## Hf2Rh2Au [P4/mbm], (100) surface, 11.0 Å film
PET-OMat-S (machine-learned potential) results
γ_surf: 1.6 J/m2

## monoclinic Nb1 Pt2 S8 Sn1 [C2/m], neutral interstitial Sn, 24-atom supercell, referenced to the pure elements
HSE06 results
remark: doubtful: it includes the strain energy of another functional's geometry
defect formation enthalpy ΔH_f: 1.4 eV

## (110) cubic Ag1 Au1 Sn1 surface [F4̄3m], 13.6-Å-thick slab
PBEsol results
average DOS within approximately ±0.2 eV of the Fermi level: 0.449 states/eV per atom

## Zr6MnSn2 [P-62m], neutral Zr vacancy (14-fold site), 27-atom cell, from the pure elements
PET-OMat-S (machine-learned potential) results
defect formation enthalpy ΔH_f: 2.8 eV

## (100) tetragonal Ga3 La1 Pt1 surface [I4mm], 10.8-Å-thick slab
BEEF-vdW results
electron work function: 4.2 eV

## tetragonal Ga2 Ni1 Rh1 Sr1 [I4̄m2]
PET-OMat-S (machine-learned potential) results
cell volume per atom: 19 Å³ per atom

## rock-salt YN [Fm3̄m], La at the Y position, 1-in-27 replacement
r²SCAN results
lattice parameter along the a axis: 4.912 Å
doped-site bond distance d_avg, averaged over the 6 nearest neighbours: 2.532 Å
change in average atomic volume: 1.020 %

## (110) tetragonal Co1 Ni5 surface [P4/mmm], 6.9-Å-thick slab
LDA results
remark: doubtful: it includes the strain energy of another functional's geometry
γ_surf: 2.9 J/m2

## (100) tetragonal Al2 Ca1 Zn2 surface [I4/mmm], 6.1-Å-thick slab
r²SCAN results
mean nearest-neighbour distance: 2.619 Å
vertical distance between the film's topmost and bottommost nuclei: 4.195 Å
shortest interatomic contact: 2.404 Å

## (010) orthorhombic Hf1 Sc4 Y1 surface [Amm2], 9.8-Å-thick slab
WC results
average DOS within approximately ±0.2 eV of the Fermi level: 1.600 states/eV per atom

## (010) monoclinic Ca1 Rb2 Se4 Zn2 surface [C2/m], 4.1-Å-thick slab
r²SCAN results
ionization potential (IP): 4.6 eV

## rhombohedral Au4 Ca1 Mg1 Y2 [R3̄m], Zr at the Ca position, 1-in-4 replacement
r²SCAN results
average DOS within approximately ±0.4 eV of the Fermi level: 0.519 states/eV per atom

## (001) tetragonal Rh2 Ru1 surface [I4/mmm], 17.0-Å-thick slab
PBEsol results
electron work function: 5.0 eV

## orthorhombic Hf2 Nb1 O8 Ti1 [Pmm2]
HISS results
average DOS within approximately ±0.4 eV of the Fermi level: 0.090 states/eV per atom

## monoclinic Al1 Cl4 Ga1 [P2₁/c], O at the Cl position (site 2 of 4), 1-in-16 replacement
LDA results
total magnetic moment per cell: 1 Bohr magnetons
largest local spin magnetic moment μ_spin: 0.388 Bohr magnetons

## hexagonal Ga4 Pt6 Sr1 [P6̄m2], Hg at the Ga position (9-fold site), 1-in-12 replacement
vdW-DF-cx results
remark: doubtful: it includes the strain energy of another functional's geometry
substitution energy: 1.7 eV